First-principles data

r2SCAN on HSE06 geometries run on monoclinic HfO₂, carbon-lithium pair (C_O–Liᵢ), charge 0, spin 1/2, on the O site with 4 Hf at a mean 2.20 Å, about C1 symmetry, nucleus: O with 4 Hf at 2.15 to 2.22 Å, 2.71 Å from the atom with the most spin (remark: in a test radical the isotropic part was over 25% off the all-electron value) finished: ¹⁷O Fermi contact term = -7.79 MHz, ¹⁷O anisotropic hfi parameter (A∥ − a)/2 = -3.97 MHz